DFT results

MoSiGe [P3₂12] was studied in PBEsol+DMFT, where its largest local d moment surviving at long times in the paramagnet equals 0.000 Bohr magnetons and its maximum instantaneous local moment of a d shell equals 1.699 Bohr magnetons.
Pb₃Hg₂Se₂Te₃ [R3m] was studied in DFT-PBEsol, where its heat of formation equals -0.29 eV per atom.
RbCsZn₂P₂ [P-3m1] was studied in optB86b-vdW, where its average volume per atom equals 27.0 Å3/atom.
RbHgScF₆ [P312] was studied in DFT-PBEsol, where its total (electronic + ionic) dielectric constant equals 8.0.
Within DFT-HSE06, NiAl₄Si [P4/mmm] (on the lattice of PtAl4Si) (remark: doubtful; without LO-TO splitting) is found to have a highest phonon wavenumber at q = 0 (without LO–TO splitting) of 363 cm^-1.
Ba₂AgAuO₄ [C2/m] was studied in DFT-HSE06, where its conduction-band effective mass equals 0.72 mₑ.
Within WC, ordered CuGa₀.₅Al₁.₅ [P-4m2] is found to have a N(E) within ~0.2 eV of E_F of 0.290 states/eV per atom.
Within WC, Zn2ZrTi [P4mm] (on the lattice of Mg2ZrTi) is found to have a N(E) within ~0.2 eV of E_F of 0.821 states/eV per atom and an average v_F of 3.454 10⁵ m/s.
Within DFT-r2SCAN, NaPS₂ [C2/c] (on the lattice of NaAsS2) (remark: without LO-TO splitting) is found to have a highest phonon wavenumber at q = 0 (without LO–TO splitting) of 475 cm^-1.
Within WC, NaTlSe₂S [Cm] is found to have an average volume per atom of 26.2 Å3/atom.
KAg₃ZrSe₄ [P-43m] was studied in PET-OMat-S (machine-learned potential), where its incompressibility equals 28 GPa.
TiNH [F-43m] was studied in B1WC, where its calculated E_g (direct) equals 1.377 eV.
NaGaAs [C2/m] (+2.25% shear strain between [001] and [010]) was studied in DFT-PBEsol (remark: without LO-TO splitting), where its highest phonon wavenumber at q = 0 (without LO–TO splitting) equals 261 cm^-1.
Within DSH, Ga₂MoWO₈F₂ [P-4m2] (-1.6% uniaxial strain along [100]) is found to have a calculated E_g (direct) of 6.853 eV.
LiZrPdAl [F-43m] was studied in DFT-r2SCAN, where its lattice thermal conductivity at room temperature, averaged over x, y and z equals 12.36 W/(m K) and its Tr(κ_L)/3 at room temperature with zero isotopic mass variance equals 13.21 W/(m K).
Cd₂HgSe₃ [Cc] (-0.75% biaxial strain in the (001) plane) was studied in AM05, where its calculated E_g equals 0.00 eV.